- reaction Co(tmeda)(C2H4)* → Co(tmeda)* + C2H4* on Co(0001), tmeda: tetramethylethylenediamine: rev-vdW-DF2 TS Co···C distance (bond cleavage) 2.49 angstrom, abs(ν_imag) at the TS, rigid slab 53 cm^-1, Bader charge on the adsorbate in the transition state (net) 0.01 e, zero-point vibrational energy correction to the forward reaction barrier -0.01 eV